Calculated properties

When NbTiTa2O8 (space group Imm2) is calculated with PET-OMat-S (machine-learned potential), the mean atomic volume is 11.8 Å³ per atom. When ordered WSe1.5S0.5 (space group Cm) (+3% (100) biaxial strain) is calculated with PBE+D3(BJ), the mean atomic volume is 20.1 Å³ per atom.